First-principles data

The reaction [C5H7O2]* + AlMe2(OiPr) → Me* + [C5H7O2]AlMe(OiPr)* (AlMe2(OiPr) = isopropoxodimethylaluminium) at a full inhibitor layer of acetylacetone (enol) (bound by Hacac + OH* → C5H7O2* + H2O; 3.6 per nm²) on non-crystalline Al2O3 with 7.2 surface OH groups per square nanometer (slab cell with a surface area of 1.11 nm²) was studied in ωB97M-V//r2SCAN+rVV10 (remark: not checked against measurements; a product has no bond to the surface, and might desorb; one patch of a glass that a learned potential made; the slab has a lower form), where its adsorbed-product state energy with respect to the isolated reactants equals -2.36 eV.

AlH(CH3)Br_ad → AlH(CH3)_ad + Br_ad on Al-terminated γ-TiAl (110) was studied in r2SCAN+rVV10//rev-vdW-DF2 (remark: this method puts whole depositions too far uphill; the slab's lower magnetic state isn't used), where its reaction energy relative to isolated adsorbed species, without coadsorbate interactions equals 0.14 eV.

the reaction RhCp(CO)2* → Rh(cyclo[CCHCHCHCH])(CO)2* + H* on Rh(111) precovered with 5.7 CO per nm² (lateral cell area: 1.57 nm²) was studied in rev-vdW-DF2 (remark: this method puts whole depositions too far uphill), where its reaction energy relative to isolated adsorbed species, without coadsorbate interactions equals -0.47 eV.

Within r2SCAN+rVV10, the reaction O-H* + Ru(dmbd)(CO)3 → O-Ru(CO)3(dmbd·H)* (Ru(dmbd)(CO)3 = tricarbonyl(2,3-dimethylbutadiene)ruthenium) on model of the native oxide film on cobalt, wurtzite CoO(0001) with bridging OH at a surface density of 5.7 nm⁻² (slab cell with a surface area of 1.40 nm²) (remark: not checked against measurements) is found to have a reaction energy with the products still adsorbed and the surface annealed, referenced to the separated reactants of -0.77 eV.